With hybrid DFT (HSE06), we obtain for La₁₇Al₄V₉N₃₃ [F-43m] a calculated electronic band gap of 0.00 eV.